r2SCAN gives the BaMnRhP2 (100) surface (I-4m2) (slab thickness = 7.8 Å) (remark: doubtful) a surface energy σ of 0.8 J m-2.
PBEsol gives a (010) film of ScAsTe (thickness t ≈ 8 Å (ordered-cell indices), P substitution at the outermost As sites) an ionization potential of 4.4 eV.